| formula | symmetry | system | method | result | lab value |
|---|---|---|---|---|---|
| AlGaF6 | R-3 | - | DFT-PBEsol | ρ_calc 3.859 g/cm^3; nearest-neighbor distance averaged over all atoms 1.823 angstrom; length of lattice vector a 4.948 angstrom; length of lattice vector c 12.83 angstrom; mean separation ⟨d⟩ between aluminum and its 6 closest neighbors 1.813 angstrom; mean separation ⟨d⟩ between gallium and its 6 closest neighbors 1.896 angstrom | - |
| TiNiSi (titanium nickel silicide) | F-43m | +1.2% [001] uniaxial strain | DFT-PBEsol | ρ_calc 5.303 g/cm^3; nearest-neighbor distance averaged over all atoms 2.393 angstrom; smallest first-neighbour distance of nickel 2.393 angstrom; longest Ni bond length in the first coordination shell 2.393 angstrom; average transverse strain -0.331 % | - |
| InGaAl2N4 | I-42m | - | DFT-PBEsol | ρ_calc 5.182 g/cm^3; nearest-neighbor distance averaged over all atoms 1.944 angstrom; length of lattice vector a 4.568 angstrom; length of lattice vector c 9.046 angstrom; N-site bond length averaged over the 4 nearest neighbours 1.976 angstrom | - |
| ZrTaCN | P4/mmm | - | DFT-PBEsol | ρ_calc 10.87 g/cm^3; nearest-neighbor distance averaged over all atoms 2.245 angstrom; length of lattice vector a 3.174 angstrom; length of lattice vector c 4.520 angstrom; Zr-site bond length averaged over the 6 nearest neighbours 2.250 angstrom | - |
| In₂AlP₂As | P3m1 | - | DFT-PBEsol | ρ_calc 4.450 g/cm^3; nearest-neighbor distance averaged over all atoms 2.465 angstrom; length of lattice vector a 4.109 angstrom; length of lattice vector c 10.04 angstrom; In-site bond length averaged over the 4 nearest neighbours 2.543 angstrom | - |
| Ti-Al compound TiAl₃ | P4/mmm | - | DFT-PBEsol | ρ_calc 3.317 g/cm^3; nearest-neighbor distance averaged over all atoms 2.772 angstrom; length of lattice vector a 2.772 angstrom; length of lattice vector c 8.388 angstrom; Ti-site bond length averaged over the 12 nearest neighbours 2.803 angstrom | TiAl3 (D0_22, I4/mmm): density 3.45 g/cm³ |
| BaPb3F8 | Pm-3m | - | DFT-PBEsol | ρ_calc 7.173 g/cm^3; nearest-neighbor distance averaged over all atoms 2.567 angstrom; length of lattice vector a 5.952 angstrom; mean separation ⟨d⟩ between lead and its 8 closest neighbors 2.562 angstrom; mean separation ⟨d⟩ between barium and its 8 closest neighbors 2.625 angstrom | - |
| Na2HCl | P4/mmm | - | DFT-PBEsol | ρ_calc 1.772 g/cm^3; nearest-neighbor distance averaged over all atoms 2.681 angstrom; mean separation ⟨d⟩ between chlorine and its 6 closest neighbors 2.683 angstrom; mean separation ⟨d⟩ between hydrogen and its 6 closest neighbors 2.683 angstrom | - |
| cubic BAs | F-43m | +3% biaxial strain in the (001) plane | DFT-PBEsol | ρ_calc 5.002 g/cm^3; nearest-neighbor distance averaged over all atoms 2.100 angstrom; smallest first-neighbour distance of boron 2.100 angstrom; longest B bond length in the first coordination shell 2.100 angstrom; out-of-plane strain normal to (001) -1.595 % | unstrained BAs (zincblende, F-43m): density 5.22 g/cm³ (300 K) |
| Mg2STe | P-4m2 | - | DFT-PBEsol | ρ_calc 3.150 g/cm^3; nearest-neighbor distance averaged over all atoms 2.557 angstrom; length of lattice vector a 4.294 angstrom; length of lattice vector c 5.954 angstrom; Mg-site bond length averaged over the 4 nearest neighbours 2.619 angstrom | - |
| L12 YAl₃ | - | - | DFT-PBEsol | ρ_calc 3.749 g/cm^3; nearest-neighbor distance averaged over all atoms 2.985 angstrom; length of lattice vector a 4.222 angstrom; Al-site bond length averaged over the 12 nearest neighbours 2.985 angstrom | YAl3 (phase not stated): density 3.613 g/cm³ (X-ray density) |
| HfTi₂CN₂ | P3m1 | - | DFT-PBEsol | ρ_calc 8.473 g/cm^3; nearest-neighbor distance averaged over all atoms 2.151 angstrom; length of lattice vector a 3.082 angstrom; length of lattice vector c 7.488 angstrom; Ti-site bond length averaged over the 6 nearest neighbours 2.146 angstrom | - |
| NbRuSi₂ (niobium ruthenium silicide) | I-4m2 | - | DFT-PBEsol | ρ_calc 7.401 g/cm^3; nearest-neighbor distance averaged over all atoms 2.570 angstrom; length of lattice vector a 3.635 angstrom; length of lattice vector c 8.496 angstrom; Si-site bond length averaged over the 12 nearest neighbours 2.720 angstrom | - |
| CaTa₂O₆ (calcium tantalum oxide) | P-31m | - | DFT-PBEsol | ρ_calc 6.946 g/cm^3; nearest-neighbor distance averaged over all atoms 2.034 angstrom; length of lattice vector a 5.269 angstrom; length of lattice vector c 4.952 angstrom; Ta-site bond length averaged over the 6 nearest neighbours 1.990 angstrom | - |
| HfVB₂ (hafnium vanadium boride) | P4/mmm | - | DFT-PBEsol | ρ_calc 8.956 g/cm^3; nearest-neighbor distance averaged over all atoms 2.258 angstrom; length of lattice vector a 3.210 angstrom; length of lattice vector c 4.516 angstrom; B-site bond length averaged over the 6 nearest neighbours 2.266 angstrom | - |
| B1 HfN | - | -0.8% [110] uniaxial strain | DFT-PBEsol | ρ_calc 14.07 g/cm^3; nearest-neighbor distance averaged over all atoms 2.246 angstrom; smallest first-neighbour distance of hafnium 2.246 angstrom; longest Hf bond length in the first coordination shell 2.252 angstrom; average transverse strain 0.223 % | unstrained HfN (Fm-3m): density 13.8 g/cm³ |